First-principles data

r²SCAN gives a (0001) slab of Ti2W3 (R-3m) (d_slab = 4.6 Å) a near-Fermi-level density of states (DOS, window half-width ≈ 0.2 eV) of 0.690 states/eV per atom.

HSE predicts that Cu2PdGeSe4 (I-42m) has a near-Fermi-level density of states (DOS, window half-width ≈ 0.4 eV) of 0.267 states/eV per atom.

DFT-LDA gives a (101) slab of AgSn (I4/m) (d_slab = 8.9 Å) a work function Φ of 4.4 eV.

GGA-PBEsol predicts that a (100) slab of La3IrPt (C2/m) (d_slab = 14.2 Å) has a γ_surf of 0.8 J/m².

optPBE-vdW gives the (100) surface of Ba2InO3F (P4/nmm) (4.2 Å film) (remark: doubtful: it includes the strain energy of another functional's geometry) a γ_surf of 0.8 J/m².

r2SCAN+SOC gives a (100) slab of Np2Pt2In (P4/mbm) (d_slab = 11.4 Å) a near-Fermi-level density of states (DOS, window half-width ≈ 0.2 eV) of 0.834 states/eV per atom, a max. atomic spin moment m_s of 3.871 Bohr magnetons and a magnitude of the largest atomic orbital magnetic moment of 1.521 Bohr magnetons.

GGA-PBEsol predicts that a (110) slab of Ag2ClBr (I-42d) (d_slab = 6.4 Å) has a CBM depth below vacuum of 4.3 eV.

HSE gives zirconium substituting for hafnium in Mg2HfSnO6 (R3) (site fraction 1/4) a computed largest energy gap near the Fermi level of 5.785 eV and a computed gap between the highest occupied and lowest unoccupied levels of 5.785 eV.

WC gives a (110) slab of ZrCu2Zn (Fm-3m) (d_slab = 8.7 Å) (remark: doubtful: it includes the strain energy of another functional's geometry) a γ_surf of 2.2 J/m².

revTPSS predicts that a neutral Zr vacancy in Zr2AgS4 (I41/amd) (28-atom cell) has a near-Fermi-level density of states (DOS, window half-width ≈ 0.4 eV) of 0.054 states/eV per atom.

r²SCAN gives Ag3CuAl2 (P4mm) a volume per atom of 16 Å3/atom.

r²SCAN gives Hg8Se3STe4 (C2) a density of 7.726 g/cm3, an average nearest-neighbor distance of 2.695 Å, a lattice parameter along the a axis of 8.995 Å, a b-axis lattice constant of 12.67 Å, a c-axis lattice parameter of 8.995 Å and a lattice parameter β (conventional cell) of 90.01 deg.

MACE-MPA-0 (machine-learned potential) gives a (101) slab of PdNiSn4 (P4/mmm) (d_slab = 11.0 Å) a γ_surf of 0.5 J/m².

sX-LDA predicts that BaSeAsPO8 (Cm) has a conduction-band effective mass of 0.81 m₀.

GGA-PBEsol gives yttrium substituting for palladium in Pd2In3 (P-3m1) (doped with 5.56% yttrium) a near-Fermi-level density of states (DOS, window half-width ≈ 0.4 eV) of 0.332 states/eV per atom.

EV93 predicts that TlCu2InCl6 (R-3) has a computed largest energy gap near the Fermi level of 1.414 eV and a computed gap between the highest occupied and lowest unoccupied levels of 1.414 eV.

GGA-PBEsol predicts that a (100) slab of CsSrBi (P4/nmm) (d_slab = 11.4 Å) has a γ_surf of 0.4 J/m².

GGA-PBEsol gives silver substituting for gold in Nb3Au (P4/mmm) (site fraction 1/8) a substitution energy of 0.9 eV.

GGA-PBEsol gives a neutral boron vacancy (site 3 of 3) in GaBPSb (Cm) (supercell size: 24 atoms) a near-Fermi-level density of states (DOS, window half-width ≈ 0.4 eV) of 0.163 states/eV per atom.

BEEF-vdW predicts that a (10-10) slab of BaRh2In (P63/mmc) (d_slab = 4.0 Å) has a work function Φ of 3.0 eV.

HSE predicts that Ni10Ag2ZnSb3 (P4mm) (middle pair) has a near-Fermi-level density of states (DOS, window half-width ≈ 0.4 eV) of 0.402 states/eV per atom.

GGA-PBEsol gives a neutral germanium-on-tin antisite (site 2 of 2) in SnGeTe2 (Pm) (supercell size: 32 atoms) an avg. 1NN radial relaxation around the defect (+ outward, − inward) of -0.088 Å and a maximum host-atom displacement Δr_max of 0.124 Å.

PBE0@PBE gives AlBN2 (P3m1) a computed largest energy gap near the Fermi level of 6.268 eV and a computed gap between the highest occupied and lowest unoccupied levels of 6.268 eV.

r²SCAN predicts that a (110) slab of SrPSe3 (P21/c) (d_slab = 9.2 Å) has an IP of 4.9 eV.